Calculated properties

r2SCAN+SOC gives a neutral Ti-on-Au antisite (next to 8 Au, 2 Ti and 2 Zr) in ZrTiAu6 [C2/m] (32-atom cell) a N(E) within ~0.4 eV of EF of 0.670 states/eV per atom.